Calculated properties

At the PBEsol+DMFT level, iron-site aluminum ($\mathrm{Al_{Fe}}$) in Fe$_3$Pt in Pm$\bar{3}$n (1 of 24 replaced) shows a max. long-lived d moment (PM state) of 2.478 μ_B and a largest instantaneous d-shell moment m$_{inst}$ of 2.739 μ_B. According to PBEsol+DMFT, niobium-site tin ($\mathrm{Sn_{Nb}}$) in L21 NbCo$_2$Al (1 of 8 replaced) has a max. long-lived d moment (PM state) of 0.603 μ_B and a largest instantaneous d-shell moment m$_{inst}$ of 1.708 μ_B. According to PBEsol+DMFT, Ga substituting for Ni (site 6 of 6) in FeCoNi3 in P3m1 (16.7% Ga) has a max. long-lived d moment (PM state) of 1.959 μ_B and a largest instantaneous d-shell moment m$_{inst}$ of 2.453 μ_B. According to PBEsol+DMFT, titanium-site copper ($\mathrm{Cu_{Ti}}$) (site 1 of 2) in h-barium titanium oxide (1 of 6 replaced) has a max. long-lived d moment (PM state) of 0.432 μ_B and a largest instantaneous d-shell moment m$_{inst}$ of 0.936 μ_B. According to PBEsol+DMFT, Ca3Mg3Ni4O12 in Cmmm has a max. long-lived d moment (PM state) of 1.046 μ_B and a largest instantaneous d-shell moment m$_{inst}$ of 1.440 μ_B. According to PBEsol+DMFT, a neutral interstitial nickel atom ($\mathrm{Ni_{i}}$) in 6H-perovskite Ba$_3$CaRu$_2$O$_9$ (periodic cell with 30 atoms) (remark: not the ground state) has a max. long-lived d moment (PM state) of 1.781 μ_B and a largest instantaneous d-shell moment m$_{inst}$ of 2.237 μ_B. At the PBEsol+DMFT level, the (010) surface plane of Pt$_3$Ni$_2$Al in Cmmm (5.8 Å thick) shows a max. long-lived d moment (PM state) of 0.724 μ_B, a largest instantaneous d-shell moment m$_{inst}$ of 1.068 μ_B and a ratio of the quasiparticle effective mass to the band mass of 2.268. At the PBEsol+DMFT level, ordered Mn$_3$Al$_{0.5}$Ga$_{0.5}$ in P4/mmm shows a max. long-lived d moment (PM state) of 1.579 μ_B, a largest instantaneous d-shell moment m$_{inst}$ of 2.455 μ_B and a ratio of the quasiparticle effective mass to the band mass of 3.410. According to PBEsol+DMFT, FeCoPtNi$_5$ in P4/mmm has a max. long-lived d moment (PM state) of 2.513 μ_B and a largest instantaneous d-shell moment m$_{inst}$ of 2.741 μ_B. At the PBEsol+DMFT level, lithium-site nickel ($\mathrm{Ni_{Li}}$) in LiBa$_2$RuO$_6$ in Fm$\bar{3}$m (1 of 4 replaced) shows a max. long-lived d moment (PM state) of 1.775 μ_B and a largest instantaneous d-shell moment m$_{inst}$ of 1.848 μ_B. According to PBEsol+DMFT, the (100) surface plane of RhNiCu$_2$ in I$\bar{4}$m2 (3.6 Å thick) has a max. long-lived d moment (PM state) of 0.427 μ_B, a largest instantaneous d-shell moment m$_{inst}$ of 1.179 μ_B and a ratio of the quasiparticle effective mass to the band mass of 1.763. According to PBEsol+DMFT, TiCo$_7$Ni in Imm2 has a max. long-lived d moment (PM state) of 0.620 μ_B, a largest instantaneous d-shell moment m$_{inst}$ of 1.609 μ_B and a ratio of the quasiparticle effective mass to the band mass of 1.922.